Simulation summary

formula & space group & method & result \\
\hline
Gd3Pd5RhIn3 & Imm2 & PET-OMat-S (machine-learned potential) & GH 17.67 GPa; Young's modulus (Voigt–Reuss–Hill average) 50.03 GPa; highest Gamma-point phonon wavenumber of the calculated cell 141.5 cm⁻¹; ΔE_mix vs. Fm-3m GdPd2In and Fm-3m GdRh2In 8.189 meV atom⁻¹; Poisson's ratio from the Hill-averaged bulk and shear moduli 0.415; longitudinal sound velocity vl (polycrystalline) 3.474 km/s \\
BaPb3Se4 & Cmmm & BEEF-vdW & GH 22.77 GPa; Young's modulus (Voigt–Reuss–Hill average) 57.66 GPa; Poisson's ratio from the Hill-averaged bulk and shear moduli 0.266; longitudinal sound velocity vl (polycrystalline) 3.229 km/s; aggregate shear-wave velocity VS 1.823 km/s \\